LDA gives Si_{Al} (site 2 of 6) in intermetallic AgCu3Al6 in P3m1, No. 156 (1 out of 18) a density of states within about 0.4 eV of the Fermi level of 0.297 states/eV per atom.
TPSS predicts that Ti_{Pt} in intermetallic Pt3Al in Pm-3m, No. 221 (8.33% Ti substitution) has a density of states within about 0.4 eV of the Fermi level of 0.388 states/eV per atom.
AM05 predicts that NbW3 in Fm-3m has a density of states within about 0.4 eV of the Fermi level of 0.413 states/eV per atom.
optB88-vdW predicts that O_{N} (site 2 of 5) in C2 Hf3 N5 Ti4 in R3m, No. 160 (6.67% O substitution) has a density of states within about 0.4 eV of the Fermi level of 0.329 states/eV per atom.
LDA gives V_{S}^0 (site 1 of 4) in Mo1 Nb1 S2 Se2 in Pm, No. 6 (supercell of 24 atoms) a density of states within about 0.4 eV of the Fermi level of 0.522 states/eV per atom.
r2SCAN predicts that a neutral Ge vacancy in Nb4B2SnGe in P-6m2 (32-atom cell) has a density of states within about 0.4 eV of the Fermi level of 0.482 states/eV per atom.
r2SCAN predicts that As1 Hf1 P1 Zr1 in P-6m2, No. 187 has a density of states within about 0.4 eV of the Fermi level of 0.277 states/eV per atom.
HSE06 predicts that Ba substituting for Sr (4-fold site) in Sr9CaSi6 in C2/m (1 in 18) has a density of states within about 0.4 eV of the Fermi level of 0.332 states/eV per atom.
optB88-vdW gives intermetallic Nb3W4 in R3, No. 146 a density of states within about 0.4 eV of the Fermi level of 0.593 states/eV per atom.
PBEsol predicts that Fe substituting for Ni in NbNi2Al5 in C2/m (1 in 8) has a density of states within about 0.4 eV of the Fermi level of 0.322 states/eV per atom.
r2SCAN+SOC gives Ca_{Pt} (site 2 of 2) in Ni3Ti-type TiPt3 (1 out of 24) a density of states within about 0.4 eV of the Fermi level of 0.538 states/eV per atom.
PBEsol gives C_{N} (site 4 of 4) in tantalum tungsten nitride Ta3W4N7 in P-6m2, No. 187 (4.76% C substitution) a density of states within about 0.4 eV of the Fermi level of 0.385 states/eV per atom.